Bi2S6O21 (space group No. 2) was studied in r²SCAN+rVV10, where its total magnetic moment per atom equals 0.00 μB/atom. ZrTi2N (space group Cmmm) was studied in r²SCAN+DMFT at 600 K with a fixed double counting, paramagnetic, where its Eg (DMFT, paramagnetic) equals 0.0 eV, its DFT+DMFT mass enhancement factor equals 1.09, its γ_DMFT per f.u. equals 3.6 mJ/(mol K²), its equal-time local moment from DMFT equals 1.544 Bohr magnetons and its DMFT persistent local moment equals 0.08 Bohr magnetons.